DFT results

| Crystal | System | Theory | Remark | Result |
|---|---|---|---|---|
| carbon dangling bond back-bonded to three silicon atoms near the interface of SiO2 on the polar basal faces of 4H-SiC (model #4) | 0.8 Å into the 4H-SiC from interface 2, the C face, (000-1), of 4H-SiC against SiO2, total charge 0, reaction: C• + H2 → C-H + H | HSE | one path at one site in one model; the reactants have a lower arrangement; this method missed its lab check | E_IS − E(DB⁰) − E(H2, gas) 0.91 eV |
| a Si dangling bond (backed by three C) near the interface of Al2O3 on 4H-SiC(0001) | 0.8 Å into the 4H-SiC from interface 1, the Si face, (0001), of 4H-SiC against Al2O3, total charge 0, reaction: Si• + H2 → Si-H + H | r2SCAN+rVV10 | one path at one site in one model; the same calculation in HSE06 missed its lab check | E_IS − E(DB⁰) − E(H2, gas) 0.06 eV; apparent reaction barrier measured from the isolated neutral dangling bond and gaseous H2 0.57 eV; final-state energy relative to the isolated neutral dangling bond and gas-phase H2 0.49 eV; reaction energy for infinitely separated reactants and products 0.71 eV |
| near-interface Ge dangling bond with three O back-bonds at GeO2/Ge(111) | 5.9 Å into the amorphous GeO2 from interface 2, total charge 0, reaction: Ge• + H2 → Ge-H + H | RPBE | one path at one site in one model; not checked against measurements | E_IS − E(DB⁰) − E(H2, gas) 0.09 eV; apparent reaction barrier measured from the isolated neutral dangling bond and gaseous H2 1.51 eV; final-state energy relative to the isolated neutral dangling bond and gas-phase H2 1.47 eV; reaction energy for infinitely separated reactants and products 1.27 eV |
| SiO2/Si(110) | Si dangling bond (backed by three Si, a centre of the Pb family) near the interface, 0.7 Å into the Si from interface 2, total charge 0, reaction: Si• + H2 → Si-H + H | HISS | one path at one site in one model; the bonds that change differ from those named; the released atom ends up bonded, not free; the same calculation in HSE06 missed its lab check | E_IS − E(DB⁰) − E(H2, gas) 0.46 eV; apparent reaction barrier measured from the isolated neutral dangling bond and gaseous H2 1.54 eV; final-state energy relative to the isolated neutral dangling bond and gas-phase H2 0.90 eV; reaction energy for infinitely separated reactants and products 1.10 eV |
| Ga dangling bond backed by two As atoms and one O atom near the Al2O3 interface with the cation-terminated (001) face of In0.5Ga0.5As | 0.5 Å into the In0.5Ga0.5As from interface 1, the upper cation-terminated (001) face of In0.5Ga0.5As against Al2O3, total charge 0, reaction: Ga• + H2 → Ga-H + H | r2SCAN+rVV10 | one path at one site in one model; the released atom ends up bonded, not free; not checked against measurements | E_IS − E(DB⁰) − E(H2, gas) -0.14 eV; apparent reaction barrier measured from the isolated neutral dangling bond and gaseous H2 0.75 eV; reaction energy for infinitely separated reactants and products 1.53 eV |
| near-interface Si dangling bond (back bonds: 2 Si, 1 O) in HfO2 on Si(001) | 0.4 Å into the Si from interface 1, the upper (001) face of Si against HfO2, total charge 0, reaction: Si• + H2 → Si-H + H | r²SCAN | one path at one site in one model; the released atom ends up bonded, not free; the same calculation in HSE06 missed its lab check | E_IS − E(DB⁰) − E(H2, gas) 0.18 eV; apparent reaction barrier measured from the isolated neutral dangling bond and gaseous H2 0.89 eV; reaction energy for infinitely separated reactants and products 1.04 eV |
| Si(110) with a SiO2 interlayer beneath HfO2 | Si dangling bond (backed by three Si, a centre of the Pb family) near the interface, 0.7 Å into the Si from interface 1, the upper (110) face of Si against SiO2, total charge 0, reaction: Si• + H2 → Si-H + H | HSE | one path at one site in one model; an end point may not be fully relaxed; this method missed its lab check | E_IS − E(DB⁰) − E(H2, gas) 0.23 eV; apparent reaction barrier measured from the isolated neutral dangling bond and gaseous H2 1.24 eV; final-state energy relative to the isolated neutral dangling bond and gas-phase H2 1.18 eV; reaction energy for infinitely separated reactants and products 1.12 eV |
| Si dangling bond back-bonded to two N and one O near the Si4O5N2/Si(001) interface | 1.9 Å into the amorphous Si4O5N2 from interface 1, total charge 0, reaction: Si• + H2 → Si-H + H | r²SCAN | one path at one site in one model; not checked against measurements | E_IS − E(DB⁰) − E(H2, gas) -0.04 eV; apparent reaction barrier measured from the isolated neutral dangling bond and gaseous H2 0.57 eV; final-state energy relative to the isolated neutral dangling bond and gas-phase H2 0.48 eV; reaction energy for infinitely separated reactants and products 0.57 eV |